DFT results

When LiLaSb2 [P4/nmm, No. 129] (element: Sb) is calculated with r2SCAN, the average Sb 3d5/2 screening shift is 0.23 eV.